DFT results

Compound, System, Functional, Remark, ⁶⁹Ga nuclear quadrupole coupling eQV_zz/h [MHz], Voronoi atomic spin population ρ [electrons]
α-gallium mononitride, "F substitutional on N (F_{N}), charge +1, spin 1/2, about Cs symmetry, nucleus: Ga with 4 N at 1.94 to 1.95 Å, 3.13 Å from the atom with the most spin, mean of 2 alike", r²SCAN on HSE06 geometries, this charge is never the stable one, -3.29, 0.009